First-principles data

| Crystal | Symmetry | System | Functional | Remark | Result | measured |
|---|---|---|---|---|---|---|
| MgCd3Se2Te2 | Amm2 | - | r²SCAN | - | calculated direct band gap 1.280 eV | - |
| strontium platinum hydride (Sr2PtH4) | #139 | - | optB88-vdW | - | Debye temperature ΘD from the average sound velocity 276.5 K | - |
| intermetallic Ca4ZnAl | #123 | - | SCAN+rVV10 | - | V/N 30.4 Å³/atom | - |
| lithium thallium chloride (Li2TlCl3) | #71 | - | r2SCAN+SOC | - | electron effective mass 0.66 m_0 | - |
| RhMnFe2La2Si4 | #21 | - | PBEsol | - | mean interatomic distance between manganese and its 4 nearest neighbouring atoms 2.263 Å | - |
| hafnium oxide (Hf2O) | #164 | - | PET-OMAD-S (machine-learned potential) | - | C44 99.41 GPa; polycrystalline Poisson's ratio ν (Hill average) 0.274; longitudinal sound speed in the polycrystalline material 4.536 km s⁻¹; S-wave velocity of the polycrystalline material 2.531 km s⁻¹; Debye temperature ΘD from the average sound velocity 340.2 K | - |
| Fe2CdSiP | #107 | - | HISS | without LO-TO splitting | ω_max(Γ) 438 cm⁻¹ | - |
| intermetallic Ni5Al3 | #65 | -1% biaxial strain in the (100) plane | OFR2 | - | density of electronic states g(E) within roughly 0.2 eV on either side of the Fermi level 0.449 states/eV per atom; E_strained − E_unstrained 1.562 meV/atom; average in-plane stress (tensile positive) -2.057 GPa | - |
| ordered In0.5Al0.5N | #160 | +1.6% biaxial strain in the (10-10) plane, other dimensions held | r²SCAN | - | calculated electronic band gap 1.06 eV | In0.5Al0.5N (alloy, wurtzite, P63mc): optical gap = 2.56 eV (film, sputtered on sapphire, degenerate n-type 10^20-10^21 cm-3, Burstein-Moss shifted) |
| lanthanum bismuth sulfide (La3BiS3) | #12 | - | PBEsol | - | electron effective mass 0.43 m_0 | - |
| Li4SrSb2 | R-3m | - | PBEsol | - | electron effective mass 0.35 m_0 | - |
| intermetallic Al3Sc2Au2Zn | #115 | - | r²SCAN | - | crystal density 7.605 g/cm³; mean nearest-neighbour (NN) spacing 2.833 Å; unit cell dimension a 4.242 Å; lattice constant c 7.648 Å; ⟨d⟩ from the Al site to its 14 NNs 3.041 Å | - |
| MoCuAl2 | P4/mmm | - | r²SCAN | - | crystal density 6.353 g/cm³; mean nearest-neighbour (NN) spacing 2.655 Å; unit cell dimension a 3.991 Å; lattice constant c 3.503 Å; ⟨d⟩ from the Mo site to its 12 NNs 2.711 Å | - |
| InGa3P4 | Pm | - | HSE06 | - | distance from indium to the closest atom in its first coordination shell 2.494 Å; longest In–neighbour distance in the first coordination sphere 2.535 Å | - |
| ScSb3Se4TeS | #6 | - | r2SCAN+D3(BJ) | - | mean interatomic distance between tellurium and its 6 nearest neighbouring atoms 3.050 Å; mean interatomic distance between sulfur and its 6 nearest neighbouring atoms 2.966 Å | - |
| magnesium zinc lead arsenide (MgZnPb2As4) | #82 | - | vdW-DF2 | - | lowest optical phonon frequency at Γ (imaginary shown as negative) 45.02 cm⁻¹ | - |